Task: estimate the RPBE//r²SCAN+rVV10 result for the removal of one surface atom as SiF3(g) on 7.8 HF nm⁻² on initially bare Si(111) with the (2×2) adatom–rest-atom reconstruction (1.53 nm² surface cell) (remark: not checked against measurements; a rebuilt layer, which a real surface needn't reach; an upper bound).
Answer: ΔE_rem (minimum over sites found, any ligands supplied by the surface) 2.37 eV

Task: estimate the RPBE//r²SCAN+rVV10 result for the removal of one surface atom as GeBr2(g) on Ge(100) slab with Br surface coverage of 4.7 atoms per square nanometre, built from the bare p(2×2) surface with buckled dimers (1.28 nm² surface cell) (remark: not checked against measurements; an upper bound).
Answer: ΔE_rem (minimum over sites found, any ligands supplied by the surface) 1.96 eV